Calculated properties

Crystal; Space group; Case; Theory; Remark; Result
rock-salt TiN; Fm-3m; -1.5% biaxial strain in the (001) plane; PET-OMAD-S (machine-learned potential); -; "ΔE vs. the undeformed cell 9.076 meV per atom; average in-plane stress (tensile positive) -10.75 GPa"
cubic ordered HgSe0.25Te0.75; P-43m, No. 215; uniaxial strain ε = -1.2% along [111]; Stillinger-Weber (force field); -; "ΔE vs. the undeformed cell 0.713 meV per atom; applied uniaxial stress (σ > 0 for tension) -0.598 GPa"
Ti3MoN2; Imm2; -3% biaxial strain in the (100) plane, other dimensions held; r2SCAN; -; "ΔE vs. the undeformed cell 30.12 meV per atom; average in-plane stress (tensile positive) -13.67 GPa"
ZnSe; P4/nmm; +3% biaxial strain in the (001) plane, other dimensions held; r2SCAN+D3(BJ); -; "ΔE vs. the undeformed cell 11.89 meV per atom; average in-plane stress (tensile positive) 2.668 GPa"
rhombohedral Li7O6Ta; R3, No. 146; +1.5% [1-100] uniaxial strain, lateral dimensions fixed; PET-OMat-S (machine-learned potential); -; "ΔE vs. the undeformed cell 1.039 meV per atom; applied uniaxial stress (σ > 0 for tension) 2.304 GPa"
NaCl-type lanthanum mononitride; -; +3% shear deformation between [110] and [001]; r2SCAN; -; "ΔE vs. the undeformed cell 3.873 meV per atom; shearing stress 2.254 GPa"
rhombohedral barium metatitanate; -; uniaxial strain ε = -1% along [0001]; rigid-ion Morse (force field); doubtful; "ΔE vs. the undeformed cell 1.248 meV per atom; applied uniaxial stress (σ > 0 for tension) -3.130 GPa"
VTaAs2Br2; -; sheet, +0.5% biaxial strain in its plane; PET-OMat-S (machine-learned potential); -; "ΔE vs. the undeformed cell 0.355 meV per atom; mean in-plane stress (σ_xx + σ_yy)/2 (negative in compression) 0.346 N/m"
rutile germanium(IV) oxide; P42/mnm, No. 136; +1.5% shear deformation between [110] and [001]; PET-OMat-S+D3(BJ) (machine-learned potential); -; "ΔE vs. the undeformed cell 0.968 meV per atom; shearing stress 2.122 GPa"
HfO2; P42/nmc; +2% uniaxial strain along [001]; PBEsol; -; "ΔE vs. the undeformed cell 3.800 meV per atom; applied uniaxial stress (σ > 0 for tension) 5.814 GPa"
cubic disilver oxide; -; -2.4% biaxial (001) strain at constant perpendicular cell length; PBE; -; "ΔE vs. the undeformed cell 10.11 meV per atom; average in-plane stress (tensile positive) -3.841 GPa"
monoclinic ordered Ta0.25Nb0.75WMo; Cm, No. 8; +3% [100] uniaxial strain, lateral dimensions fixed; SevenNet-0 (machine-learned potential); -; "ΔE vs. the undeformed cell 11.53 meV per atom; applied uniaxial stress (σ > 0 for tension) 6.997 GPa"
monoclinic BiGe2Sb3Te8; Pm, No. 6; +1.5% biaxial (001) strain at constant perpendicular cell length; rev-vdW-DF2; -; "ΔE vs. the undeformed cell 3.960 meV per atom; average in-plane stress (tensile positive) 1.323 GPa"
2H-aluminium nitride; -; -1.5% isotropic strain within the (11-20) plane; PBE; -; "ΔE vs. the undeformed cell 5.964 meV per atom; average in-plane stress (tensile positive) -5.882 GPa"
AlB3N2P2; -; 2D sheet, under an in-plane biaxial strain of -3%; GFN1-xTB (tight binding); -; "ΔE vs. the undeformed cell 21.66 meV per atom; mean in-plane stress (σ_xx + σ_yy)/2 (negative in compression) -5.981 N/m"
orthorhombic GeO6Si2; C222, No. 21; +3% biaxial (010) strain at constant perpendicular cell length; rigid-ion Morse (force field); -; "ΔE vs. the undeformed cell 23.31 meV per atom; average in-plane stress (tensile positive) 7.922 GPa"
3C-carborundum; -; +2% isotropic strain within the (001) plane; Tersoff (force field); -; "ΔE vs. the undeformed cell 10.52 meV per atom; average in-plane stress (tensile positive) 7.968 GPa"
monoclinic Cd6S3Se2Te; Cm, No. 8; uniaxial strain ε = -0.5% along [100]; LDA; -; "ΔE vs. the undeformed cell 0.117 meV per atom; applied uniaxial stress (σ > 0 for tension) -0.238 GPa"
tetragonal copper zinc tin sulphide; I-4, No. 82; +3% shear deformation between [001] and [110]; PET-MAD-S 1.6+D3(BJ) (machine-learned potential); -; "ΔE vs. the undeformed cell 2.137 meV per atom; shearing stress 1.224 GPa"
hexagonal Ge2Sn; P-6m2, No. 187; +2% biaxial (0001) strain at constant perpendicular cell length; PET-MAD-S 1.6+D3(BJ) (machine-learned potential); -; "ΔE vs. the undeformed cell 8.225 meV per atom; average in-plane stress (tensile positive) 2.372 GPa"
zincblende zinc monosulfide; -; +2% isotropic strain within the (001) plane; LDA; -; "ΔE vs. the undeformed cell 4.246 meV per atom; average in-plane stress (tensile positive) 1.897 GPa"
indium(II) selenide; -; 2D sheet, uniaxially strained in-plane by -1.6%, normal to a shortest lattice vector; PBE; -; "ΔE vs. the undeformed cell 1.332 meV per atom; uniaxial stress (tension positive) -0.742 N/m"
monoclinic Cd3GeIn2O8; Cm, No. 8; +2.25% biaxial (001) strain at constant perpendicular cell length; PBE; doubtful; ΔE vs. the undeformed cell 9.631 meV per atom
Ti2CO2; I-4m2; +2% uniaxial strain along [100]; PBEsol; -; "ΔE vs. the undeformed cell 2.684 meV per atom; applied uniaxial stress (σ > 0 for tension) 3.308 GPa"